## TlInSe (C2/m), (100) surface, 10.8 Å film
DFT (r2SCAN) results
average nearest-neighbour interatomic distance: 2.980 angstrom
film thickness t from the outermost nuclear positions: 8.889 angstrom
minimum nearest-neighbour distance: 2.883 angstrom